Compound; Space group; System; Method; Result
stibnite Sb2S3; Pnma; Sr on Sb's site, on the 4c site with 6 S neighbours at a mean 2.84 Å; DD-RSH-CAM; "nearest-neighbour Sr–S distance, charge state +1 2.91 angstrom; Sr displacement from the ideal lattice site, charge state +1 0.75 angstrom; nearest-neighbour Sr–S distance, charge state -1 2.96 angstrom; Sr displacement from the ideal lattice site, charge state -1 0.52 angstrom"
Ge4SeS3; P-1; Sr on Ge's site, an ordered alloy, on the 2i site with 3 S neighbours at a mean 2.44 Å; DD-RSH-CAM; "nearest-neighbour Sr–S distance, charge state 0 2.89 angstrom; Sr displacement from the ideal lattice site, charge state 0 0.45 angstrom"